Simulation summary

Compound, Symmetry, System, Functional, Remark, Result
monoclinic Sn3Cd2ZnV, #12, -, r2SCAN, not the ground state, DOS near E_F (about ±0.2 eV) 0.551 states/eV per atom; degree of spin polarisation around E_F 25.31 %; maximum site-projected spin moment 2.615 Bohr magnetons
tetragonal Au2CuAg2, #107, -, r2SCAN+rVV10, -, volume 15.9 Å³ per atom
tetragonal PbTiSn2O6, #99, -, MACE-MPA-0 (machine-learned potential), doubtful: it relaxed to a cell whose proportions differ from the given one's by over 8%; without LO-TO splitting, ω_max(Γ) 843 cm-1
orthorhombic GaCoGe, #62, -1.5% biaxial strain in the (001) plane, vdW-DF-cx, -, DOS near E_F (about ±0.4 eV) 0.590 states/eV per atom
monoclinic ordered Hf0.5Zr1.5NiGeSi, #8, -, r2SCAN+rVV10, -, DOS near E_F (about ±0.2 eV) 0.544 states/eV per atom
trigonal ZrP2O6H2, #164, +1.6% biaxial strain in the (0001) plane, r2SCAN+D3(BJ), -, electron effective mass m* 0.96 m_e
tetragonal Pd2Ti, #139, at 15 GPa, SCAN, -, DOS near E_F (about ±0.2 eV) 0.606 states/eV per atom; mean Fermi speed 3.580 10⁵ m/s
trigonal ordered In0.125Ga0.375Al0.5N, #156, +1.5% uniaxial strain along [0001], r2SCAN, -, volume 11.5 Å³ per atom